Calculated properties

compound  symmetry  case  method  remark  E_f [eV per atom]  experimental value
CdBr3  C2  -  DFT (PBEsol)  -  -0.77  -
tetragonal MnNi₂Mg₃  P4/mmm, tetragonal  -  DFT (r2SCAN)  not the ground state  -0.01  -
LaAgSb  P63/mmc  -  PET-OMat-S (machine-learned potential)  -  -0.78  -
tetragonal InAl₄N₄As  I4̄, tetragonal  -  DFT (r2SCAN)  -  -0.99  -
tetragonal Sc₄RhCu₃  P4/mmm, tetragonal  -  MACE-MPA-0 (machine-learned potential)  -  -0.47  -
NbAg3Zn2  P4/mmm  -  DFT (PBEsol)  -  0.03  -
trigonal H₂Hg₂O₃  P3̄m1, trigonal  -  DFT-LDA  doubtful: it includes the strain energy of another functional's geometry  -0.69  -
orthorhombic InAsO₄  C222₁, orthorhombic  -  DFT (PBEsol)  doubtful: it relaxed to a cell whose proportions differ from the given one's by over 8%  -1.37  InAsO4 (phase not stated): formation enthalpy = -233.8 kcal/mol (298 K)
tetragonal Lu₄SiSe₃  I4/mmm, tetragonal  -  DFT (r2SCAN)  doubtful: it includes the strain energy of another functional's geometry  -1.66  -
rhombohedral HgZn₃S₃Te  R3m, rhombohedral  -  DFT (r2SCAN)  -  -0.63  -
tetragonal YBa₂Ag₃O₆  P4/mmm, tetragonal  -  DFT (PBEsol)  -  -1.69  -
Cu2BiInSe4  I-42m  -  hybrid DFT (HSE06)  -  -0.41  -
TiTa2WS8  P2/m  -  rVV10  -  -1.09  -
WIr2Co  Amm2  -  MS-B86bl  -  -0.28  -
tetragonal Tb₂O₂Te  I4/mmm, tetragonal  -  DFT (r2SCAN)  -  -3.25  -
Cd2Hg4Se3Te3  P3m1  -  DFT (PBEsol)  -  -0.26  -
triclinic C₆H₈N₃S₅Re  P1̄, triclinic  -  r2SCAN+D3(BJ)  -  -0.18  -
rhombohedral CdZn₆Te₇  R3m, rhombohedral  -  MACE-MPA-0 (machine-learned potential)  -  -0.49  -
hexagonal CoGe  P6₃/mmc, hexagonal  P63/mmc starting geometry  MS-PBEl  doubtful: it includes the strain energy of another functional's geometry  -0.18  -
V3Mn4Si  Pmmm  -  DFT (r2SCAN)  doubtful  -0.31  -
monoclinic CaO₆I₂  C2/c, monoclinic  -  MACE-MPA-0 (machine-learned potential)  -  -1.26  CaO6I2 (P21/c): formation enthalpy = -1002.5 kJ/mol, or -1.1545 eV/atom (single crystal, 298 K)
orthorhombic Fe₃Co  Immm, orthorhombic  -  RPA@PBEsol  doubtful: it includes the strain energy of another functional's geometry  -0.09  -
hexagonal SnC  P6₃/mmc, hexagonal  -  r2SCAN+rVV10  -  1.26  -
orthorhombic Cd₂La₃YO₈  Amm2, orthorhombic  -  DFT (PBEsol)  -  -2.48  -
orthorhombic Pt₃Rh₂Al  Cmmm, orthorhombic  -  SevenNet-0 (machine-learned potential)  -  -0.41  -
triclinic C₅H₄N₂O₃S₂  P1̄, triclinic  -  rVV10  -  -0.46  -
monoclinic VCr₂  P2₁/m, monoclinic  -  SCAN  doubtful: it includes the strain energy of another functional's geometry  0.12  -
tetragonal Ta₇Ge  I4/mmm, tetragonal  -  SOGGA11  doubtful: it includes the strain energy of another functional's geometry  -0.01  -
TiCu2Al  Fm-3m  -  DFT (r2SCAN)  -  -0.34  -
orthorhombic Ga₅SeS₄  Immm, orthorhombic  -  DFT (r2SCAN)  -  -0.43  -
trigonal InScPt₂Ga₂  P3̄m1, trigonal  -  SCAN  doubtful: it includes the strain energy of another functional's geometry  -0.88  -
trigonal NbMo₂Se₄Te₂  P3m1, trigonal  -  TM  doubtful: it includes the strain energy of another functional's geometry  -0.61  -